DFT results

optB88-vdW gives CaCuAuSn2 (P2/c) (2 + 2 superlattice) a DOS within ~0.4 eV of EF of 0.389 states/eV per atom.